With r2SCAN, we obtain for Bi2MnGeS6 (R3) a hull distance of 123 meV per atom, an E_coh of 3.38 eV atom⁻¹, a theoretical density of 5.44 g/cm3 and a formation enthalpy with spin-orbit coupling of -0.367 eV atom⁻¹.

With HSE06, we obtain for C11H8Cl2CuN2O (P-1) a magnitude of the largest Cu magnetic moment within atomic spheres of 0.69 Bohr magnetons.

With r2SCAN, we obtain for Cu2Zn8Ga (C2/m) a worst-axis ρ0λ of 14.4 ×10⁻¹⁶ Ω m².

Calculations on CsGd2CuTeS3 (Cmcm) with r2SCAN+rVV10 yield an unsigned quadrupole coupling constant (QCC) of Gd of 162 MHz, a highest nuclear quadrupole resonance frequency of gadolinium of 87.7 MHz, an EFG Vzz (Cu) of -2.33 ×10²¹ V/m², an asymmetry parameter η of the Cu EFG tensor of 0.19, an unsigned quadrupole coupling constant (QCC) of Cu of 12.4 MHz and a highest nuclear quadrupole resonance frequency of copper of 6.22 MHz.

With r2SCAN, we obtain for Zr12InAl3 (P4/mmm) a lightness (L*) of 80, an a* of -3, a colour coordinate b* of 0.00 and a metric chroma C*ab of 3.

Calculations on Sr5Zn4Ga (P4/mmm) with r2SCAN yield an abs. cross section per particle volume (small sphere in water, 400–700 nm) of 36 μm²/μm³ and an abs. cross section per particle volume (small sphere in water, 700–1350 nm) of 7.1 μm²/μm³.

With r2SCAN+rVV10, we obtain for gallium bismide (GaBi) (C2/m) (remark: metallic, and in good metals electrons carry most of the heat) a B/G ratio of 5.38, a longitudinal sound velocity vL of 2.75 km s⁻¹, a transverse elastic wave velocity vt of 1.06 km s⁻¹, an average sound velocity of 1.20 km s⁻¹, a Debye temperature of 121 K and a minimum lattice thermal conductivity of 0.31 W m⁻¹ K⁻¹.

With r2SCAN, we obtain for HfNbZn2 (P4/mmm) a bare intraband plasma frequency ħω_p of 4.84 eV, a lowest principal unscreened plasma frequency of 3.70 eV, a lowest-energy plasmon of 16.36 eV, an αs (opaque sample) of 43 %, a visible light transmission (VLT) through a 10 nm film of 28 % and a hyperbolic bandwidth of 0.00 eV.

With r2SCAN, we obtain for Mg3Pd2Pt (P-3m1) a per-atom electron population of the occupied Pd(4d) states of 9.6, an occupied Pd 4d band center relative to the Fermi level of -3.25 eV, a per-atom electron population of the occupied Pt(5d) states of 9.4 and an occupied Pt 5d band center relative to the Fermi level of -3.38 eV.

Calculations on Rb6ZnBr8 (R-3) with r2SCAN+rVV10 yield an electron eff. mass (ab plane) of 0.65 mₑ and an electron effective mass me* along the c direction of 0.53 mₑ.

With r2SCAN, we obtain for Sr2TiRh4As3 (P-4m2) a worst-axis ρ0λ of 44.1 ×10⁻¹⁶ Ω m².

Calculations on Fr3La(AsO4)2 (P-3m1) with r2SCAN yield an unsigned quadrupole coupling constant (QCC) of As of 39.5 MHz and a highest nuclear quadrupole resonance frequency of arsenic of 19.8 MHz.